Q: What does r2SCAN+rVV10 give for FeB2 (Pnma)?
A: The theoretical bandgap is 0.5 eV.

Task: estimate the DFT-HSE06 result for As1 Sc3 Te3 (P21/m).
Answer: theoretical bandgap 0.0 eV